DFT results

[DFT-r2SCAN] HfGeO4 [I41/amd]: wavenumber ν̃ of the most intense IR line = 717 cm^-1, intensity of the strongest infrared line = 1991 km/mol, sum of IR intensities = 5045 km/mol, highest polar LO phonon frequency = 905 cm^-1
[DFT-r2SCAN] Cs3MgH5 [I4/mcm]: wavenumber ν̃ of the most intense IR line = 541 cm^-1, intensity of the strongest infrared line = 5113 km/mol, sum of IR intensities = 13518 km/mol, highest polar LO phonon frequency = 1266 cm^-1
[DFT-r2SCAN] InAl(BO3)2 [R-3]: wavenumber ν̃ of the most intense IR line = 1255 cm^-1, intensity of the strongest infrared line = 4862 km/mol, sum of IR intensities = 8625 km/mol, highest polar LO phonon frequency = 1421 cm^-1
[DFT-r2SCAN] Cu2BaS2 [Pnma, No. 62]: wavenumber ν̃ of the most intense IR line = 204 cm^-1, intensity of the strongest infrared line = 392 km/mol, sum of IR intensities = 1213 km/mol, highest polar LO phonon frequency = 278 cm^-1
[DFT-r2SCAN] SnCaO3 [Imma, No. 74]: wavenumber ν̃ of the most intense IR line = 316 cm^-1, intensity of the strongest infrared line = 505 km/mol, sum of IR intensities = 3742 km/mol, highest polar LO phonon frequency = 766 cm^-1
[r2SCAN+U and HSE06] VZnCaF6 [P-31c, No. 163]: wavenumber ν̃ of the most intense IR line = 374 cm^-1, intensity of the strongest infrared line = 701 km/mol, sum of IR intensities = 2117 km/mol, highest polar LO phonon frequency = 520 cm^-1
[r2SCAN+U and HSE06] CoCu2YSr2O7 [Ima2, No. 46]: wavenumber ν̃ of the most intense IR line = 613 cm^-1, intensity of the strongest infrared line = 959 km/mol, sum of IR intensities = 8567 km/mol, highest polar LO phonon frequency = 717 cm^-1
[r2SCAN+rVV10 and r2SCAN] Ca3SbAs [Pmmn]: wavenumber ν̃ of the most intense IR line = 182 cm^-1, intensity of the strongest infrared line = 423 km/mol, sum of IR intensities = 1662 km/mol, highest polar LO phonon frequency = 262 cm^-1
[DFT-r2SCAN] Ba3IrC3N3 [P63/m, No. 176]: wavenumber ν̃ of the most intense IR line = 1717 cm^-1, intensity of the strongest infrared line = 7929 km/mol, sum of IR intensities = 10838 km/mol, highest polar LO phonon frequency = 1763 cm^-1
[r2SCAN+U and HSE06] CrPrTeO6 [P-31c, No. 163]: wavenumber ν̃ of the most intense IR line = 464 cm^-1, intensity of the strongest infrared line = 2445 km/mol, sum of IR intensities = 6778 km/mol, highest polar LO phonon frequency = 741 cm^-1
[r2SCAN and HSE06] MoTiAgO6 [P1, No. 1]: wavenumber ν̃ of the most intense IR line = 517 cm^-1, intensity of the strongest infrared line = 2302 km/mol, sum of IR intensities = 13181 km/mol, highest polar LO phonon frequency = 857 cm^-1
[DFT-r2SCAN] TaLi4N3 [Ibca, No. 73]: wavenumber ν̃ of the most intense IR line = 616 cm^-1, intensity of the strongest infrared line = 805 km/mol, sum of IR intensities = 6164 km/mol, highest polar LO phonon frequency = 876 cm^-1
[r2SCAN and HSE06] ScGdO3 [P63/mmc, No. 194]: wavenumber ν̃ of the most intense IR line = 295 cm^-1, intensity of the strongest infrared line = 2100 km/mol, sum of IR intensities = 4862 km/mol, highest polar LO phonon frequency = 706 cm^-1
[DFT-r2SCAN] RePbO4Cl [Pmn21, No. 31]: wavenumber ν̃ of the most intense IR line = 867 cm^-1, intensity of the strongest infrared line = 1228 km/mol, sum of IR intensities = 3738 km/mol, highest polar LO phonon frequency = 1007 cm^-1
[r2SCAN+rVV10 and r2SCAN] CdZnTe2 [P-4m2]: wavenumber ν̃ of the most intense IR line = 170 cm^-1, intensity of the strongest infrared line = 198 km/mol, sum of IR intensities = 524 km/mol, highest polar LO phonon frequency = 191 cm^-1
[DFT-r2SCAN] FeAs2 [Pnnm, No. 58]: wavenumber ν̃ of the most intense IR line = 240 cm^-1, intensity of the strongest infrared line = 1126 km/mol, sum of IR intensities = 2501 km/mol, highest polar LO phonon frequency = 371 cm^-1